First-principles data

When the (001) surface of ScIrGa2 [P21/m] (4.8 Å film) is calculated with HSE06, the density of states within about 0.2 eV of the Fermi level is 0.527 states/eV per atom.
We ran HSE06 on the (010) Ca₂PtAu surface [No. 11] (6.6 Å film) and found that its density of states within about 0.2 eV of the Fermi level is 0.422 states/eV per atom.
We ran PBEsol on the (112̄0) La₃P₂S surface [No. 164] (8.4 Å film) and found that its density of states within about 0.2 eV of the Fermi level is 0.437 states/eV per atom.
We ran r2SCAN on the (110) In₂GeSTe₂ surface [No. 107] (11.8 Å film) (remark: doubtful) and found that its density of states within about 0.2 eV of the Fermi level is 0.282 states/eV per atom.
When a (110)-oriented slab of Ti₃Sn (about 10 Å thick, with Si for the outermost Sn) is calculated with r2SCAN, the density of states within about 0.2 eV of the Fermi level is 0.766 states/eV per atom, the spin polarisation near the Fermi level is 13.74 % and the largest spin moment on one atom is 1.152 μB.
When the (112̄0) Ir₂RhCo₃ surface [No. 156] (3.9 Å film) is calculated with PBEsol, the density of states within about 0.2 eV of the Fermi level is 1.472 states/eV per atom, the spin polarisation near the Fermi level is -25.94 % and the largest spin moment on one atom is 1.929 μB.
We ran LDA on a sheet of Ge3Te4 [R-3m] (1 layer) (remark: doubtful) and found that its density of states within about 0.2 eV of the Fermi level is 0.613 states/eV per atom.
We ran SG4 on Zr₂IrZn [No. 11] and found that its density of states within about 0.2 eV of the Fermi level is 0.517 states/eV per atom.
We ran r2SCAN+rVV10 on the (001) surface of Ti5MnPt6 [Immm] (17.6 Å film) (remark: doubtful) and found that its density of states within about 0.2 eV of the Fermi level is 0.728 states/eV per atom, its spin polarisation near the Fermi level is -1.42 % and its largest spin moment on one atom is 4.062 μB.
When the (110) surface of Sc3BC3 [P4/mmm] (9.3 Å film) is calculated with LDA, the density of states within about 0.2 eV of the Fermi level is 0.252 states/eV per atom.
We ran v2-sregTM on the (110) TaW surface [No. 227] (9.1 Å film) and found that its density of states within about 0.2 eV of the Fermi level is 0.844 states/eV per atom.
We ran r2SCAN on Ti₄Fe₂As₃ [No. 38] and found that its density of states within about 0.2 eV of the Fermi level is 0.587 states/eV per atom, its spin polarisation near the Fermi level is -31.14 % and its largest spin moment on one atom is 2.242 μB.
We ran PBEsol on the (100) Sc₂Pd₂Sn surface [No. 127] (3.7 Å film) and found that its density of states within about 0.2 eV of the Fermi level is 0.470 states/eV per atom.
When Sc2PdCu [P4/mmm] is calculated with r2SCAN+SOC, the density of states within about 0.2 eV of the Fermi level is 0.643 states/eV per atom and the mean Fermi velocity is 5.389 10⁵ m/s.
We ran HSE06 on the (100) Ti₅PdSb₂ surface [No. 140] (10.4 Å film) and found that its density of states within about 0.2 eV of the Fermi level is 0.734 states/eV per atom.
When the (110) MnRuCoSn surface [No. 216] (4.3 Å film) is calculated with PBEsol, the density of states within about 0.2 eV of the Fermi level is 1.225 states/eV per atom, the spin polarisation near the Fermi level is 7.37 % and the largest spin moment on one atom is 2.824 μB.
When the (010) In₃Se₂S₂ surface [No. 12] (9.6 Å film) is calculated with r2SCAN+D3(BJ)-ATM, the density of states within about 0.2 eV of the Fermi level is 0.123 states/eV per atom.
We ran LDA on a (11-20) film of PdTe (about 10 Å thick, with Fe for the outermost Pd) and found that its density of states within about 0.2 eV of the Fermi level is 0.818 states/eV per atom and its largest spin moment on one atom is 1.893 μB.
When the (11-20) surface of Ag3Cu2Al2 [R3m] (5.6 Å film) is calculated with PBEsol (remark: doubtful), the density of states within about 0.2 eV of the Fermi level is 0.324 states/eV per atom.
We ran r2SCAN on the (010) surface of Au3Cu2In [Cmmm] (12.9 Å film) and found that its density of states within about 0.2 eV of the Fermi level is 0.298 states/eV per atom.
When Co₂Cu₅ [No. 71] is calculated with PBEsol, the density of states within about 0.2 eV of the Fermi level is 1.013 states/eV per atom, the spin polarisation near the Fermi level is -65.23 %, the shear modulus (Hill average) is 69.21 GPa, the Young's modulus (Hill average) is 184.4 GPa, the largest spin moment on one atom is 1.477 μB and the Poisson's ratio (Hill average) is 0.332.
When the (100) surface of Pd2CuIn [I4/mmm] (6.1 Å film) is calculated with r2SCAN+SOC, the density of states within about 0.2 eV of the Fermi level is 0.340 states/eV per atom.
When the (110) LiMgPtSb surface [No. 216] (6.9 Å film) is calculated with rMS-RPBEl, the density of states within about 0.2 eV of the Fermi level is 0.245 states/eV per atom.
When the (110) Mn₂AlSi surface [No. 123] (8.1 Å film) is calculated with r2SCAN+rVV10, the density of states within about 0.2 eV of the Fermi level is 0.560 states/eV per atom, the spin polarisation near the Fermi level is -39.39 % and the largest spin moment on one atom is 2.888 μB.